Computed values

Compound, Space group, Case, Theory, Vacuum work function [eV]
PtNb8S20, C2/m, "(101) surface, ending in S over 3 S", r²SCAN+rVV10, 5.54
Sc2Zn3, Cmcm, "(021) facet, outermost layer Zn, subsurface Sc", r2SCAN, 3.53
MgNdSn, I4/mmm, "(110) facet, outermost layer Mg, subsurface NdSn", r2SCAN, 3.55
Ge7Sn, P-43m, "(111) facet, outermost layer SnGe3, subsurface Ge", r2SCAN, 4.75
Zr3Cr2Ga6, Pmmn, "(011) surface, ending in Ga over ZrGa", r2SCAN, 4.50
BaMg5Ag2, Immm, "(011) surface, ending in Ba over Mg", r2SCAN, 2.21
Ir3Si2, P-3m1, "(0001) facet, outermost layer a half layer of Ir, subsurface Si", r2SCAN, 5.23
La2Ni3Ru, R-3m, "(01-12) facet, outermost layer a half layer of La, subsurface NiRu", r2SCAN, 2.97
Bi4Sb3Te, Pm, "(001) facet, outermost layer Bi, subsurface 2 Sb", r²SCAN+rVV10, 4.09
Hf3CN2, Immm, "(001) surface, ending in HfN over HfC", r2SCAN, 2.81
AuScSi, P-6m2, "(10-11) facet, outermost layer Au, subsurface Sc", r2SCAN, 3.83
Ba2PdGa10, I4/mmm, "(101) surface, ending in half a plane of Ba over Ga and Pd", r2SCAN, 2.86
ErPdZn, P-62m, "(11-21) facet, outermost layer 2 Pd, subsurface 2 Er", r2SCAN, 3.48
LaIr2Ge2, P4/nmm, "(001) surface, ending in La over Ir", r2SCAN, 1.89
Sc4PdAgZn2, R-3m, "(11-20) surface, ending in Sc4PdAgZn2 over Sc4PdAgZn2", r2SCAN, 3.73
Co3Ga2Ge2, Immm, "(011) facet, outermost layer Ga, subsurface Co", r2SCAN, 4.67
Al2Au2Sm, P4/nmm, "(112) facet, outermost layer AuAl, subsurface Sm2Au2Al2", r2SCAN, 4.07
NbSnTi, Cmcm, "(010) facet, outermost layer Ti, subsurface Sn", r2SCAN, 3.86
Au2V3, I4/mmm, "(103) facet, outermost layer V, subsurface V and Au", r2SCAN, 3.88
GaHgSbTe, R3m, "(0001) facet, outermost layer a half layer of Hg, subsurface Te", r²SCAN+rVV10, 4.85
B4Ir4Tb, P42/n, "(110) facet, outermost layer IrB, subsurface IrB", r2SCAN, 5.40
Al16Pd7Zr6, Fm-3m, "(110) facet, outermost layer a half layer of Al, subsurface 2 Zr", r2SCAN, 4.08
GaLa2Ni4P3, P-4m2, "(001) facet, outermost layer Ni, subsurface GaP", r2SCAN, 4.34
BiPb3Pt, P42/mnm, "(210) facet, outermost layer Bi, subsurface a half layer of Pb, Pt and Pb", r²SCAN+rVV10, 3.95